Simulation summary

* Zr3BSe2(10-10) surface (P63/mmc): DFT (r2SCAN) surface energy 1.58 J/m2
* Ag2BeSiTe4(101) surface (I-4): DFT (r2SCAN) surface energy 0.31 J/m2
* MgRhIn (I4mm), (001) surface: DFT (r2SCAN) surface energy 0.78 J/m2
* Dy2RhCu(110) surface (Fm-3m): DFT (r2SCAN) surface energy 1.19 J/m2